r2SCAN+D3(BJ) run on elemental sulfur (S) in Cmme, #67, P = 2 GPa finished: lowest Γ-point phonon frequency excluding acoustic modes (imaginary reported as negative) = 87.55 cm⁻¹
HISS run on KLi2F3 in Immm, #71, (010) biaxial strain, ε = -0.8% finished: lowest Γ-point phonon frequency excluding acoustic modes (imaginary reported as negative) = 130.4 cm⁻¹
PET-OMat-S (machine-learned potential) run on In2GeS in R-3m, #166 finished: lowest Γ-point phonon frequency excluding acoustic modes (imaginary reported as negative) = 72.28 cm⁻¹
r2SCAN+rVV10 run on MgMoSe4 in C2/c, -1.5% biaxial strain in the (010) plane finished: lowest Γ-point phonon frequency excluding acoustic modes (imaginary reported as negative) = -48.98 cm⁻¹